Calculated properties

Formula & System & Method & Remark & Φ_bare [eV] \\
\hline
clean copper (111) surface & ordered monolayer of the phosphonic acid C12H24F3O3P (R-PO(OH)2 → RPO3H* + ½ H2, R = 12,12,12-trifluorododecyl), 3.64 molecules per nm², 1 per cell & optB88-vdW on rev-vdW-DF2 geometries & not checked against measurements; noisy by about 0.05 eV & 5.08 \\
clean molybdenum (110) surface & ordered monolayer of the carboxylic acid C12H24O2 (R-COOH → RCOO* + ½ H2, R = undecyl), 4.77 molecules per nm², 1 per cell & r2SCAN+rVV10 on rev-vdW-DF2 geometries & not checked against measurements & 4.76 \\
clean gold (111) surface & ordered monolayer of the thiol C4H10S (R-SH → RS* + ½ H2, R = butyl), 4.58 molecules per nm², 1 per cell & r2SCAN+rVV10 on rev-vdW-DF2 geometries & not checked against measurements; without the herringbone reconstruction & 5.25 \\
clean tungsten (110) surface & ordered monolayer of the thiol C12H26S (R-SH → RS* + ½ H2, R = dodecyl), 3.54 molecules per nm², 1 per cell & optB88-vdW on rev-vdW-DF2 geometries & not checked against measurements; noisy by about 0.05 eV & 5.06 \\
clean ruthenium (0001) surface & ordered monolayer of the thiol C7H8S (R-SH → RS* + ½ H2, R = benzyl), 4.54 molecules per nm², 2 per cell & optB88-vdW on rev-vdW-DF2 geometries & not checked against measurements; noisy by about 0.05 eV & 5.32 \\